First-principles data

| Compound | Space group | Theory | ΔE_mix vs. P-6 Hf3RhCoCuAl3 and P-6 Hf3PdCoCuAl3 [meV per atom] |
|---|---|---|---|
| Hf6PdRhCo2Cu2Al6 | P-6 | DFT (r2SCAN) | 0.109 |